First-principles data

formula	symmetry	case	theory	mean NN distance [Å]	height difference between the highest and lowest nuclei in the film [Å]	separation of the closest pair of atoms [Å]
FeB-type YNi (001) surface	-	slab thickness = 5.4 Å	DFT (PBEsol)	2.524	4.082	2.454
TaNbTe8 (100) surface	No. 89	slab thickness = 6.5 Å	DFT (PBEsol)	2.853	4.301	2.823